r²SCAN gives AcGd3O16V4 (space group C222, No. 21) a magnetic moment per atom of 0.29 μB/atom.
r²SCAN gives VFe3Si4 (space group R3) a magnetic moment per atom of 0.00 μB/atom.
r²SCAN predicts that NpO8P2Pb (space group R-3, No. 148) has a magnetic moment per atom of 0.25 μB/atom.
r²SCAN+U gives BaCu5La4O12 (space group P4/m, No. 83) a magnetic moment per atom of 0.00 μB/atom.
r²SCAN gives Co4IrNi4 (space group I4/mmm, No. 139) a magnetic moment per atom of 1.25 μB/atom.
r²SCAN gives CoRh5Zn4 (space group P4/mmm, No. 123) a magnetic moment per atom of 0.00 μB/atom.
r²SCAN+rVV10 predicts that Ag2Br13 (space group P-1) has a magnetic moment per atom of 0.00 μB/atom.
r²SCAN gives LaAg (space group Cmcm) a magnetic moment per atom of 0.09 μB/atom.